Computed values

Formula, Symmetry, System, Functional, Remark, Result
K4WO5, I4, -, r²SCAN, -, shear modulus (Hill average) 13.95 GPa; Young's modulus (Hill average) 36.34 GPa; elastic constant C11 39.40 GPa; elastic constant C12 26.38 GPa; elastic constant C13 25.05 GPa
GaBiTa2O8, "Cm, monoclinic", lattice fixed to that of InGaTa2O8, PBEsol, doubtful, mean electron effective mass 3.36 electron masses
CIN, "R3m, rhombohedral", at 1 GPa, HSE06+D3, -, volume 24.6 Å³ per atom
H4MnO2F2, "C2/m, monoclinic", -, r²SCAN+rVV10, -, largest spin moment on one atom 4.606 μB; median energy of the optical transitions 14.05 eV
In2Ga4PSb5, "Cm, monoclinic", -, PBEsol, -, volume 29.0 Å³ per atom
HfZrSnO6, P3m1, -, TPSS, doubtful: it includes the strain energy of another functional's geometry, formation energy -2.87 eV per atom
InAl3N2As2, "Cm, monoclinic", at 6 GPa, MACE-MPA-0 (machine-learned potential), doubtful: it relaxed to a cell whose proportions differ from the given one's by over 8%, volume 16.2 Å³ per atom
HgSnSeTe, "Amm2, orthorhombic", -, LDA, doubtful: it includes the strain energy of another functional's geometry, formation energy -0.12 eV per atom